Crystal  Symmetry  Case  Method  Remark  Result
spinel tricobalt tetrasulfide  -  +1.5% biaxial strain in the (001) plane, other dimensions held  GGA-PBE  doubtful  energy relative to the unstrained cell 5.485 meV/atom
STe₃Zn₄  #8  -  AM05  doubtful: it includes the strain energy of another functional's geometry  formation energy -0.45 eV per atom